Calculated properties

Calculations on p-type conduction in Ca3Si3O10H2 (P-1, triclinic) with r2SCAN+SOC (remark: The holes are so heavy that they may hop rather than move in bands, which the calculation assumes) yield a Seebeck coefficient at 900 K (doping 1e+18 per cm³) of 771 μV/K, a Seebeck coefficient at 900 K (doping 1e+19 per cm³) of 573 μV/K, a Seebeck coefficient at 900 K (doping 1e+20 per cm³) of 375 μV/K and a Seebeck coefficient at 900 K (doping 1e+21 per cm³) of 179 μV/K. With r2SCAN+rVV10, we obtain for Ba4SrTe5 (R-3m) (at 600 K) a frequency below which heat is carried (50%) of 49 cm-1 and a frequency below which heat is carried (90%) of 85 cm-1. Calculations on MgAgAs-type SnAuEr with r2SCAN+SOC (remark: The undoped crystal's own electrons and holes change the coefficient by 10 μV/K or more up to 10²⁰ per cm³ at 300 K, up to 10²⁰ at 600 K and up to 10²⁰ at 900 K, and the second set's often at heavier doping and lower temperature too. Those values, of which some even have their sign reversed, hang on the overlap, and on giving electrons and holes the same relaxation time. r2SCAN can close a real gap. In the DFT code and without spin-orbit coupling, HSE06 gives these bands a gap of 0.20 eV) yield a undoped Seebeck coefficient with scattering by density of states (300 K) of 39 μV/K, a undoped Seebeck coefficient with scattering by density of states (600 K) of 29 μV/K and a undoped Seebeck coefficient with scattering by density of states (900 K) of 19 μV/K. Calculations on CuMgVO4 (Cmcm) with r2SCAN yield a static permittivity of 12.